Computed values

According to HISS, Zn on Si's site near the interface of pseudomorphic Si0.75Ge0.25 on Si(001) (interface 1, 2.0 Å into Si0.75Ge0.25, 4×Si coordination) (remark: one site in one model; the same calculation in HSE06 missed its lab check) has an Et − Ev (0/-1), Si0.75Ge0.25 of 0.08 eV and an Et − Ev (-1/-2), Si0.75Ge0.25 of 0.54 eV. According to TASK, interstitial H near the interface of nitrided SiO2 on Si0.75Ge0.25(110) strained to Si (in Si0.75Ge0.25, 9.5 Å from interface 1, bonds to 2 Si in charge state +1, to 1 Si in charge state -1) (remark: one site in one model; the same calculation in HSE06 missed its lab check) has an Et − Ev (+1/-1), Si0.75Ge0.25 of 0.36 eV.